When an O atom (bonded to 3 In; 2.76 Å from the defect) at interstitial H (charge -1; as a hydroxyl; nearest metals In at 2.4 Å, In at 2.5 Å, In at 2.6 Å, In at 2.7 Å and In at 2.9 Å) in amorphous In-Ga-Zn oxide (In:Ga:Zn = 10:1:1) is calculated with r²SCAN (remark: such values missed their lab check; a learned potential made the glass; the structure isn't a minimum in HSE06; it may ionize in a larger cell; metals trap two of the electrons, and in HSE06 such forms are almost never as stable as charge +1; includes a lasting rearrangement of the glass), the NQCC C_Q for ¹⁷O is 5.72 MHz and the electric field gradient asymmetry parameter is 0.41. When one impact of a neutral 25 eV Ar atom on initially bare Cu(111), after adding 9.1 Cl per nm² (incident along the normal, on a line that passes 0.30 Å from Cu 0.5 Å below the top and 1.30 Å from Cu 2.5 Å below the top, slab at 0 K) is calculated with r2SCAN molecular dynamics (remark: not checked against measurements; one trajectory, not a mean), the number of broken bonds remaining in the slab is 0.00. We ran ωB97M-V//ωB97X-D3(BJ) on the gas-phase dissociative ionization e⁻ + Ta(NEt)I3 → TaI3⁺ + NEt + 2 e⁻ (remark: not checked against measurements) and found that its 0 K thermochemical threshold energy is 13.31 eV. We ran CCSD(T)//PBE0-D3(BJ) on the gas-phase reaction Hf(vinyl)4 → HfH(vinyl)3 + C2H2 (remark: not checked against measurements) and found that its ΔrH(298 K) is 177.6 kJ/mol.